| Formula | Space group | System | Method | Remark | Relative energy vs. the P2/m ordering with 46% heteroatomic pairs [meV atom⁻¹] |
|---|---|---|---|---|---|
| Na2TlInBr4 | Imma | - | SCAN0 | doubtful: it includes the strain energy of another functional's geometry | 2.923 |
| K2SnHfSe4 | Cmmm | P2/m order with 62% unlike pairs | DFT-PBEsol | - | 260.2 |